DFT results

Within r2SCAN+rVV10 with HSE06 band edges, the interface between Zn(0001) and baddeleyite-structured ZrO2(−111) is found to have an electron barrier of 1.28 eV.
a Cu3Au(100)/BaO(100) Schottky contact was studied in r2SCAN+rVV10 with HSE06 band edges (remark: this method failed a lab check: a barrier's change between two metals on one substrate), where its electron barrier equals 0.46 eV and its hole barrier equals 2.77 eV.
Within r2SCAN with HSE06 band edges, NbRh3 on top of SiGe(001) (remark: this method failed its lab check) is found to have an electron barrier of 0.73 eV and a hole barrier of 0.30 eV.
Within r2SCAN+rVV10 with HSE06 band edges, Fm-3m HfN(100) on Fddd Sc2S3(001) (remark: this method failed a lab check: a barrier's change between two metals on one substrate) is found to have an electron barrier of 0.20 eV and a hole barrier of 1.73 eV.
a VTc(100)/PtP2(100) Schottky contact was studied in r2SCAN+rVV10 with HSE06 band edges (remark: this method failed a lab check: a barrier's change between two metals on one substrate), where its electron barrier equals 0.98 eV and its hole barrier equals 0.78 eV.
Within r2SCAN+rVV10 with HSE06 band edges, a hexagonal C(0001)/TiPtGe(110) Schottky contact (remark: this method failed a lab check: a barrier's change between two metals on one substrate) is found to have an electron barrier of 1.11 eV and a hole barrier of 0.39 eV.
a-Zn0.9Hf0.1O1.1 on top of GaN was studied in r2SCAN with hybrid band edges (remark: a learned potential made the glass; this method failed a lab check: barrier for electrons), where its electron barrier equals -0.464 eV.
Pt3Ga on top of 4H-SiC(000-1) was studied in r2SCAN with HSE06 band edges (remark: this method failed its lab check), where its electron barrier equals 1.21 eV and its hole barrier equals 1.92 eV.
Within r2SCAN+rVV10 with HSE06 band edges, the interface between Ni(001) and Ta3N5(110) is found to have an electron barrier of 0.53 eV.
Os on top of BAs(110) was studied in r2SCAN with HSE06 band edges (remark: this method failed a lab check: a barrier's change between two contacts on one III–V crystal; this method failed a lab check: a barrier's change between two nitrides or other such compounds on Si or Ge), where its electron barrier equals 1.22 eV and its hole barrier equals 0.54 eV.
Within r2SCAN+rVV10 with HSE06 band edges, the ZrSiS–monolayer PdSe2 interface (remark: this method failed a lab check: a barrier's change between two contacts, against spectra) is found to have an electron barrier of 1.099 eV and a hole barrier of 1.146 eV.
Within r2SCAN+rVV10 with HSE06 band edges, the Rh(111)–monolayer MoS2 interface (remark: this method failed a lab check: a barrier's change between two contacts, against spectra) is found to have an electron barrier of 0.869 eV and a hole barrier of 1.208 eV.